{"compound": "ordered PtCd0.5Zn0.5", "space_group": "P4/mmm", "system": "(110) facet, 6.1 Å film", "method": "r2SCAN", "density of states within about 0.2 eV of the Fermi energy [states/eV per atom]": 0.281}
{"compound": "VAg3", "space_group": "Pm-3m", "method": "LDA", "remark": "doubtful: it includes the strain energy of another functional's geometry", "heat of formation [eV/atom]": 0.45}
{"compound": "InGa5As6", "space_group": "Cm", "method": "PBE", "lattice constant a [Å]": 21.35, "b lattice parameter [Å]": 4.104, "c-axis length [Å]": 6.761, "conventional unit-cell parameter β [°]": 90.00}
{"compound": "MgCd2Zn3O6", "space_group": "Cm", "method": "HSE03", "computed largest gap near EF [eV]": 1.825, "computed gap between the highest occupied and lowest unoccupied levels [eV]": 1.825}
{"compound": "bcc Fe", "system": "(111) facet, 7.2 Å film", "method": "PBE", "electron work function [eV]": 3.59, "measured": "work function 4.81 eV (bcc, single crystal, (111) face, photoemission)"}
{"compound": "LaFe2Ir2As12", "space_group": "C2/m", "method": "PBE", "density of states within about 0.4 eV of the Fermi energy [states/eV per atom]": 0.292}
{"compound": "ordered InTe0.125Se0.125S0.75", "space_group": "Cm", "system": "neutral indium vacancy (site 3 of 6), 32-atom cell, from the pure elements", "method": "PET-OMAD-S (machine-learned potential)", "remark": "doubtful: it relaxed to a cell whose proportions differ from the given one's by over 8%", "defect formation energy [eV]": 2.76}
{"compound": "beta-TaNO", "space_group": "P21/c", "system": "(001) facet, 10.2 Å film", "method": "PBE0@PBE", "computed bandgap [eV]": 3.76, "measured": "bulk TaNO (P21/c): band gap 2.4 eV (powder, metal-loaded photocatalyst)"}
{"compound": "Ag2GaVTe4", "space_group": "I-4", "system": "neutral vanadium vacancy, 32-atom cell, from the pure elements", "method": "LDA", "remark": "doubtful", "defect formation energy [eV]": 0.02}
{"compound": "ordered PtGe0.5Si0.5", "space_group": "Pm", "system": "substitutional antimony on the germanium site (site 3 of 4), 12.5% Sb", "method": "r2SCAN", "lattice constant a [Å]": 8.376, "b lattice parameter [Å]": 3.666, "c-axis length [Å]": 8.371, "avg. dopant–NN distance (8 neighbors) [Å]": 2.786, "ΔV/V (per-atom volumes) [%]": 1.782}
{"compound": "rhombohedral Sb2Te3", "space_group": "R-3m", "method": "optB88-vdW", "computed gap between the highest occupied and lowest unoccupied levels [eV]": 0.032}
{"compound": "InGa2As3", "space_group": "Imm2", "system": "(010) surface, 6.2 Å film", "method": "PBEsol", "VBM depth below vacuum [eV]": 4.95}